[RPBE//rev-vdW-DF2] decomposition of surface-bound CCHCHCHCC to surface-bound CCHCCHCC and hydrogen adatom on Ru(10-15) (remark: not checked against measurements): ΔE of reaction with adsorbates at infinite separation = 0.67 eV
[r2SCAN+rVV10//rev-vdW-DF2] the reaction CH3CH2OH* → CH3CHOH* + H* on Mo(110) precovered with 5.3 Br per nm², 1.12 nm² cell (remark: not checked against measurements; the layer rearranges into a higher form than its reference, and a lower one may exist): ΔE of reaction with adsorbates at infinite separation = 0.05 eV
[HSE06-D3(BJ)//r2SCAN+rVV10 with a ωB97M-V cluster correction] Si(100)-(2×1) surface with every surface dimer terminated by one H per atom, etch step H(g) → H (on its neighbour Ge), with the surface's Si-Ge parted (the first reaction of H• near the Si-Ge back bond of (*Ge)2(*GeH)SiH; Ge in place of three of the site's Si neighbours), lateral cell area of 1.18 nm² (remark: not checked against measurements): reaction energy referenced to the separated reactants = -0.81 eV
[ωB97M-V//r2SCAN+rVV10] non-crystalline Ta2O5 with 4.7 surface OH groups per square nanometer, reaction [C2H5O]* + MoO2Cl2 → Cl* + [C2H5O]MoO2Cl at a full inhibitor layer of ethanol (bound by EtOH + OH* → C2H5O* + H2O; 4.7 per nm²), lateral cell area: 1.27 nm² (remark: not checked against measurements; one patch of a glass that a learned potential made; the slab has a lower form): ΔE_rxn (separated reactants → separated products) = 0.20 eV
[ωB97M-V//r2SCAN+rVV10] non-crystalline Al2O3 with 7.2 surface OH groups per square nanometer, reaction Si(nPr)Cl3 → Si(nPr)Cl2* + Cl* (Si(nPr)Cl3 = trichloro(propyl)silane), lateral cell area: 1.11 nm² (remark: not checked against measurements; one patch of a glass that a learned potential made; the slab has a lower form): adsorbed-product state energy with respect to the isolated reactants = -0.52 eV
[ωB97M-V//r2SCAN+rVV10 with a CCSD(T) cluster correction] Si0.5Ge0.5(100)-2×1 surface with one hydrogen atom bonded to each end of every dimer, reaction Si-H* + GeH4 → Si-GeH3* + H2, lateral cell area: 1.22 nm² (remark: not checked against measurements; one random arrangement of the alloy; other bonds change too): adsorbed-product state energy with respect to the isolated reactants = -0.33 eV, ΔE_rxn (separated reactants → separated products) = -0.30 eV, product desorption energy = 0.03 eV
[r2SCAN+rVV10//rev-vdW-DF2] reaction HCl* + O* → OH* + Cl* on Mo/N-terminated β-Mo2N(001) (remark: not checked against measurements): ΔE of reaction with adsorbates at infinite separation = -1.80 eV
[r2SCAN on r2SCAN+rVV10 geometries] bond-switching model of amorphous SiO2 at normal density, reaction Si-O + H2O → Si-OH + H-O of one molecule with one Si-O bond, one bond chosen as representative, 1.6 Å long, coordination 4 O at the attacked Si and 2 Si at the leaving O, angle at that O 156° (remark: the same calculation in r2SCAN+rVV10 missed its lab check on reaction energies; the glass is a bond-switching model): ΔE_rxn (vs. free molecule + empty glass, negative = favourable) = 0.56 eV
[rev-vdW-DF2//r2SCAN+rVV10] GaN(000-1) with H background coverage around the reaction site, reaction CH3* + H* → CH4(g) (recombinative desorption) at two neighbouring top atoms (N-CH3 and N-H), three out of four top-layer atoms carry H, 1.05 nm² simulation cell (remark: not checked against measurements): reaction energy to the separated products = 3.81 eV
[optB88-vdW//rev-vdW-DF2] reaction Co(cyclo[CCHCHCHCH])(Cp)* → Co(Cp)* + cyclo[CCHCHCHCH]* on Al/Co-terminated CoAl(110) (remark: this method puts whole depositions too far uphill): ΔE of reaction with adsorbates at infinite separation = 0.41 eV
[RPBE//rev-vdW-DF2] breakdown of CHC already adsorbed on Al-terminated Al3Ta(110) into CH* and adsorbed C (remark: not checked against measurements): ΔE of reaction with adsorbates at infinite separation = 0.92 eV
[optB88-vdW//r2SCAN+rVV10] bare copper(111), reaction iPrOH → C3H7O* + H* (by C-H scission; iPrOH = isopropanol), lateral cell area: 0.88 nm² (remark: not checked against measurements): reaction energy before product desorption, relative to the separated reactants, with the surface annealed = 0.45 eV
[rev-vdW-DF2] the reaction SiI3N(CH3)2* → SiI2N(CH3)2* + I* on Si-terminated tetragonal MoSi2(112) (remark: not checked against measurements): ΔE of reaction with adsorbates at infinite separation = -1.68 eV
[HSE06-D3(BJ)//r2SCAN+rVV10] non-crystalline HfO2 with 6.7 surface OH groups per square nanometer, reaction [C6H5S]* + HfCl4 → Cl* + [C6H5S]HfCl3 at a full inhibitor layer of benzenethiol (bound by PhSH + OH* → C6H5S* + H2O; 4.2 per nm²), less one molecule per cell,, lateral cell area: 1.19 nm² (remark: not checked against measurements; in the adsorbed product the ligand only bridges to the surface; one patch of a glass that a learned potential made): adsorbed-product state energy with respect to the isolated reactants = -1.07 eV
[PBE0-D3(BJ) on r2SCAN+rVV10 geometries] amorphous SiCN:H with a hydrogen content of 21 at.% (simulation cell Si46N32C26H28), reaction Si-H + HF → Si-F + H2 of one molecule with one Si-H bond, mean value for 3 representative bonds (remark: the same calculation in r2SCAN+rVV10 missed its lab check on reaction energies; the glass is a bond-switching model; this glass's gap and easiest reactions may be those of defects): E(reacted glass) + E(gas-phase by-product) − E(pristine glass) − E(gas-phase reactant) = -1.31 eV
[optB88-vdW//rev-vdW-DF2] reaction tmeda* → CH3N(CH2)CH2CH2N(CH3)CH3* + H* on Si-terminated CoSi2(111), tmeda: tetramethylethylenediamine (remark: not checked against measurements): ΔE of reaction with adsorbates at infinite separation = 0.38 eV
[optB88-vdW//rev-vdW-DF2] conversion of the ring species cyclo[C(CH3)CH2CH2CH2CH2]* to cyclo[C(CH3)CH2CH2CH2CH]* with release of H* onto Rh(111) (remark: not checked against measurements): ΔE of reaction with adsorbates at infinite separation = -0.43 eV
[RPBE//rev-vdW-DF2] surface scission of the Ni–CH3CH(CH3)NCHCHNC(CH3)CH3 bond, Ni(CH3CH(CH3)NCHCHNC(CH3)CH3)* → Ni* + CH3CH(CH3)NCHCHNC(CH3)CH3*, on NiSi(111) with mixed Ni/Si termination (remark: this method puts whole depositions too far uphill; the surface itself rearranges): ΔE of reaction with adsorbates at infinite separation = -0.44 eV
[r2SCAN+rVV10] TiN(111), with a full layer of O in the places of the next N, and H on one O in three, reaction O-H* + HfCp2Me2 → O-Hf(C5H5)Me2* + CpH (HfCp2Me2 = bis(cyclopentadienyl)dimethylhafnium), 0.93 nm² cell (remark: not checked against measurements): adsorbed-product state energy with respect to the isolated reactants = -1.39 eV, ΔE_rxn (separated reactants → separated products) = -0.73 eV, product desorption energy = 0.65 eV
[optB88-vdW//r2SCAN+rVV10] amorphous Si3N4 with surface densities of 4.3 NH2 and 4.3 NH per nm², reaction N-H* + HfI4 → N-HfI3* + HI, lateral cell area: 1.16 nm² (remark: not checked against measurements; its edge-sharing tetrahedra may be unusually reactive; one patch of a glass that a learned potential made; other bonds change too; the adsorbed by-product has given its proton to another atom; the slab has a lower form): adsorbed-product state energy with respect to the isolated reactants = -1.96 eV, product desorption energy = 0.98 eV
[r2SCAN+rVV10] a-In2O3, reaction In-O + HF → In-F + H-O of one molecule with one In-O bond, at one representative 2.3 Å In–O bond, attacked In coordinated by 7 O, leaving O by 4 In at 99°, 107° and 121° to that bond (remark: this method missed its lab check on reaction energies; a learned potential made the glass; other bonds change too; the search is unsure in glasses with a metal; the molecule falls apart with no barrier): ΔE_rxn (vs. free molecule + empty glass, negative = favourable) = -0.29 eV
[r2SCAN+rVV10//rev-vdW-DF2] decomposition of surface-bound CH3CH(CH3)NC(CH3)O to surface-bound CH3CH(CH2)NC(CH3)O and hydrogen adatom on Co(0001) (remark: not checked against measurements): ΔE of reaction with adsorbates at infinite separation = 0.00 eV
[optB88-vdW//rev-vdW-DF2] reaction Cu(dmap)2* → Cu(dmap)* + dmap* on Al-terminated θ-CuAl2(001), dmap: 1-dimethylamino-2-propoxide (remark: this method puts whole depositions too far uphill): ΔE of reaction with adsorbates at infinite separation = -1.12 eV
[rev-vdW-DF2] elementary step AlHF* + * → AlF* + H* on Al3Ti(110) with Al termination (remark: this method puts whole depositions too far uphill): ΔE of reaction with adsorbates at infinite separation = 0.14 eV
[optB88-vdW//rev-vdW-DF2] CHOH* → COH* + H* on Al/Rh-terminated RhAl(110) (remark: not checked against measurements): ΔE of reaction with adsorbates at infinite separation = -0.13 eV
[optB88-vdW//rev-vdW-DF2] CH2C(CH2)NCHC* → CH2C(CH2)N* + CHC* step on the Ni-terminated (100) facet of δ-Ni2Si, indexed with b < a < c (remark: not checked against measurements; the surface itself rearranges): ΔE of reaction with adsorbates at infinite separation = 0.18 eV
[r2SCAN+rVV10//rev-vdW-DF2] AlH2* → AlH* + H* on Al/Ni-terminated NiAl(110) (remark: this method puts whole depositions too far uphill): ΔE of reaction with adsorbates at infinite separation = -0.15 eV
[RPBE//r2SCAN+rVV10] Ir(111) at a terrace loading of 3.9 O/nm², etch step *IrO2 + *O → IrO3(g) (the Ir is an adatom, and takes O from the terrace), lateral cell area of 1.02 nm² (remark: not checked against measurements; the open-shell product is less sure): reaction energy to the separated products = 1.92 eV, desorption energy (E_des) of the gas-phase product = 1.12 eV
[RPBE//rev-vdW-DF2] reaction of adsorbed TiBr4 with adsorbed AlCl2 to give adsorbed AlBrCl2 and adsorbed TiBr3 on Al-terminated γ-TiAl(110) (remark: this method puts whole depositions too far uphill; may include the slab's own magnetism): ΔE of reaction with adsorbates at infinite separation = 0.05 eV
[rev-vdW-DF2] reaction Ir(Me-amd)* → Ir(CH3NC(CH2)NCH3)* + H* on Si-terminated IrSi(011) (axes b < a < c), Me-amd: N,N'-dimethylacetamidinate (remark: this method puts whole depositions too far uphill): ΔE of reaction with adsorbates at infinite separation = 0.25 eV
[r2SCAN+rVV10] AlN(0001) with NH2 and NH3 coadsorbed on first-layer Al at fractional coverages of 0.75 and 0.25, respectively, etch step *Al + *NH2 + HCl(g) → *Al-Cl + NH3(g) (HCl turning NH2 into NH3), periodic slab with a lateral area of 1.00 nm² (remark: not checked against measurements; other bonds change too; the polar slab has an unscreened field): ΔE (separated reactants → separated products) = 1.12 eV
[ωB97M-V//r2SCAN+rVV10] α-AlF3(01-12) at the hexacoordinated surface site, ligand transfer F* + SiCl4 → Cl* + SiFCl3, which hands Cl to a top Al atom (originally bonded to 6 F; already with 2 Cl in place of as many F), lateral cell area of 1.92 nm² (remark: not checked against measurements; other bonds change too; the ligand ends on another atom): ΔE_rxn (separated reactants → separated products) = 0.46 eV